Calculated properties

Crystal	Case	Functional	Remark	Result
reaction 3 [MoF5]2(g) → Mo(s) + 5 MoF6(g)	-	RPBE//rev-vdW-DF2	this method missed its lab check, putting depositions too far uphill	electronic contribution to the reaction energy -0.28 eV; Gibbs free energy change at 200 °C for gaseous reactants and products each at 1 bar -1.12 eV; Gibbs free energy change at 300 °C for gaseous reactants and products each at 1 bar -1.27 eV; Gibbs free energy change at 400 °C for gaseous reactants and products each at 1 bar -1.41 eV
SiCl2I2 adsorbed on the Si-terminated C54 TiSi2(111) surface	-	rev-vdW-DF2	this method missed its lab check	chemisorption or physisorption energy (negative if bound) -0.61 eV; reaction energy of formation from gaseous HCl, SiH4, HI and H2 -3.47 eV
surface reaction BF_ads + H_ads → HF_ads + B_ads on Rh(211)	-	RPBE//rev-vdW-DF2	-	ΔE‡ from the separately adsorbed reactants 1.89 eV
Cu2O(100) with 5.6 bridging OH/nm² (model of native copper oxide)	tricarbonyl(trimethylenemethane)ruthenium adsorbed on a full inhibitor layer of (dimethylamino)trimethylsilane (bound by SiMe3(NMe2) + H* → SiC3H9* + C2H7N; 2.8 per nm²), less one molecule per cell,, 1.43 nm² cell	r²SCAN+rVV10	-	closest O···H contact, O of the molecule to H of the surface 2.13 Å; Δz of the precursor's Ru from the undisturbed layer's top heavy atom, positive above it 0.8 Å; Q_Bader(adsorbate) -0.01 e
capture of a free electron by vapor-phase ZnCl(O2CH) with dissociation to ZnCl⁻ + O2CH	-	CCSD(T)//ωB97X-D3(BJ)	not checked against measurements	thermochemical threshold Eth(0 K) 2.59 eV
AlMe2Cl adsorbed on bare bixbyite In2O3(111)	coverage 0.56 per nm², intact	ωB97M-V//r²SCAN+rVV10	not checked against measurements; counts from the monomer, though the vapour can be largely dimers	E_slab+ads − E_slab − E_ads,free -3.18 eV
the gas-phase ion-pair formation e⁻ + ClCO → CO⁺ + Cl⁻ + e⁻	-	B2GP-PLYP-D3(BJ)//ωB97X-D3(BJ)	not checked against measurements	thermochemical threshold Eth(0 K) 10.83 eV
amorphous In-Ga-Zn-O (In:Ga:Zn = 2:2:1)	O atom (bonded to 2 In and 1 Ga; 3.72 Å from the defect) at interstitial H (charge -1; as a hydroxyl; nearest metals In at 2.6 Å, In at 2.6 Å, In at 2.7 Å, Ga at 2.8 Å and In at 2.8 Å)	HSE06 on r²SCAN geometries	such values missed their lab check; a learned potential made the glass; it may ionize in a larger cell; metals trap two of the electrons, and in HSE06 such forms are almost never as stable as charge +1	¹⁷O quadrupole coupling C_Q (eQV_zz/h) 4.53 MHz
the reaction SiHCl* → SiCl* + H* on Si-terminated CoSi2(111)	-	optB88-vdW//rev-vdW-DF2	not checked against measurements	reaction energy at infinite separation of the adsorbed species 0.04 eV
an isolated pair of neutral B and Ta atoms	lowest electronic state found, positive if the Ta end is positive	scalar-relativistic r²SCAN	-	permanent dipole moment (PDM) at R = 1.6 Å 3.02 D; permanent dipole moment (PDM) at R = 1.8 Å 3.24 D
interstitial H near the interface of SiO2 on 4H-SiC(1-100)	0.1 Å into the 4H-SiC from interface 1, bonded to 1 O at charge +1, bonded to 1 O at charge -1	HSE06	one site in one model; the H stays a proton, with its electrons on the stack's own atoms; its depth differs with its charge; this method missed its lab check	effective electron correlation energy, U_eff, of the defect in charge state 0 0.20 eV
amorphous Ga-Zn mixed oxide with a molar Ga-to-Zn ratio of 1:2	O vacancy (charge +1)	r2SCAN	not checked against measurements; a learned potential made the glass; such forms are almost never the stable ones; some sites may ionize in a larger cell; some sites aren't minima in HSE06	rms width of the whole ESR spectrum from In, Ga and H hyperfine splittings (mean of 26 sites) 49.3 mT; minimum standard deviation of the full EPR spectrum due to In, Ga and H hyperfine coupling among 26 sites 1.1 mT; square root of the second central moment of the full In, Ga and H EPR hyperfine pattern, maximum over 26 sites 143.0 mT; 1σ scatter over 26 sites in the square root of the second central moment of the full ESR spectrum from In, Ga and H hyperfine splittings 36.4 mT
hydroxylated monoclinic HfO2(-111), with 2.3 terminal OH and 2.3 bridging OH per nm²	reaction O-H* + MoF6 → O-MoF5* + HF (first ligand exchange), 1.31 nm² cell	ωB97M-V//r²SCAN+rVV10	not checked against measurements; includes a rearrangement after desorption; other bonds change too	desorption energy of the gaseous product -0.41 eV
α-cristobalite SiO2(101) slab terminated by 4.9 single Si–OH groups per nm² of surface	etch step (*O)Si(OH)3 + H2O(g) → *OH + Si(OH)4(g) (H2O breaking the last Si-O back bond; once the site has reacted with 2 H2O), 1.63 nm² cell	HSE06-D3(BJ)//r²SCAN+rVV10 with a CCSD(T) cluster correction	not checked against measurements	reactant adsorption energy (negative if bound) -0.73 eV; E_rxn (non-interacting products minus non-interacting reactants) 0.83 eV; reaction energy before product desorption (relative to isolated reactants) -0.25 eV; desorption energy of the gas-phase product 1.08 eV
adsorbed layer of CH3C on Al-terminated Al3Ti(110)	1.4 nm² cell	rev-vdW-DF2	not checked against measurements; the surface itself rearranges; at best metastable in rev-vdW-DF2	average formation energy per adsorbate with respect to CH4 and H2 gases, 8.6 adsorbates/nm² 2.42 eV
gaseous InCl3(OH2)	name: aquatrichloroindium	CCSD(T)//ωB97X-D3(BJ)	not checked against measurements	vertical ionization energy 11.43 eV; adiabatic ionisation energy 10.42 eV; vertical EA 0.56 eV; adiabatic electron affinity EA_ad (anion fragments into a weakly bound complex) 1.99 eV; VDE of the anion (dissociated into weakly bound fragments) 3.85 eV
bare TiN(100) surface	reaction [C5H7O2]* + Mo(C6H6)2 → [C5H7O2]Mo(C6H6)* + C6H6 at a full inhibitor layer of acetylacetone (enol) (bound by Hacac → C5H7O2* + ½ H2; 3.4 per nm²), 1.78 nm² cell	r²SCAN+rVV10	a spectator ligand has slipped on or left its metal; an unconfirmed saddle	TS bond length of the reacting Mo–O pair 2.22 Å; shortest reacting Mo–C distance at the TS (of 6) 2.25 Å; d(Mo–C)_TS, longest of 6 reacting pairs 3.44 Å
gaseous InCl(OH)2	name: chlorodihydroxoindium	binary-encounter-Bethe (BEB) theory on Hartree-Fock orbitals with an ωB97M-V threshold	not checked against measurements	total electron-impact ionization cross section at 100 eV 9.83 Å²; total electron-impact ionization cross section at 200 eV 8.37 Å²; total electron-impact ionization cross section at 500 eV 5.24 Å²; total electron-impact ionization cross section at 1000 eV 3.28 Å²
the reaction SiHF* → SiF* + H* on Ni-terminated δ-Ni2Si(100) (axes b < a < c)	-	harmonic transition-state theory on RPBE//rev-vdW-DF2	-	log10 of the rate constant of the forward reaction in s⁻¹ at 200 °C 11.4; log10 of the rate constant of the forward reaction in s⁻¹ at 300 °C 11.8; log10 of the rate constant of the forward reaction in s⁻¹ at 400 °C 12.1; log10 of the reverse rate constant in s⁻¹ at 300 °C, per site at unit coverages 10.7
the gas-phase dissociative electron attachment e⁻ + MoCl2(OMe) → MoCl(OMe)⁻ + Cl	-	r²SCAN-D4//ωB97X-D3(BJ)	not checked against measurements	thermochemical threshold Eth(0 K) 2.88 eV
bare Cu(111) slab	reaction Hf(NMe2)4 → C8H23HfN4* + H* (by C-H scission; Hf(NMe2)4 = tetrakis(dimethylamido)hafnium) at a full inhibitor layer of butyl(dimethylamino)dimethylsilane (bound by SiMe2(nBu)(NMe2) → SiC8H20N* + ½ H2; 1.3 per nm²), 1.48 nm² cell	optB88-vdW//r²SCAN+rVV10	not checked against measurements	transition-state energy relative to the separated reactants 0.31 eV; barrier height measured from the adsorbed state 1.40 eV; reaction energy from the separated reactants to the adsorbed products 0.03 eV
gas-phase ion-pair formation e⁻ + MoMeCl4 → MoCl4⁻ + CH3⁺ + e⁻	-	B2GP-PLYP-D3(BJ)//ωB97X-D3(BJ)	not checked against measurements	thermochemical threshold Eth(0 K) 8.19 eV
gas-phase reaction CH3CHCCCH2 → CH3CCCCH + H2	-	transition-state theory on PBE0-D3(BJ) with Lindemann falloff	the same calculation in ωB97M-V missed its lab check on main-group rates	log10(k/s⁻¹) at 300 °C and 100 Pa N2 -18.0
gaseous tBu	name: tert-butyl radical	PBE0-D3(BJ)//ωB97X-D3(BJ)	not checked against measurements	vertical ionization energy 7.15 eV